{"compound": "amorphous Al2O3 with 7.2 OH groups/nm²", "system": "surface O atom (bonded to H and 2 Al, and to Hf of the adsorbate; donating an H bond to O; 1.3 Å below the adsorbate-free surface's top heavy atom) beside intact adsorbed HfBr4, areal coverage of 0.90 per square nanometer", "method": "r²SCAN ΔSCF on r²SCAN+rVV10 geometries", "remark": "its lab check passed, but had no case like this; one small patch, and a learned potential made the glass; the surface is metastable, as it has a lower form; a bond of the surface opens", "O 1s core ionization energy (relative to the vacuum level of the surface with no adsorbate, calibrated using one experimental peak) [eV]": 537.31, "ΔBE(O 1s) vs. the substrate peak [eV]": 1.27, "O 1s core-level shift excluding final-state screening, relative to the same line of the substrate [eV]": 1.16, "O 1s final-state shift vs. the substrate line [eV]": 0.11}